First-principles data

compound  symmetry  method  remark  result
Mo4Co3Ni3  P3m1  N12  -  total magnetic moment per atom 0.48 μB per atom
Pd3Si4  R-3m, no. 166  HSE06  doubtful: it includes the strain energy of another functional's geometry  enthalpy of formation -0.38 eV per atom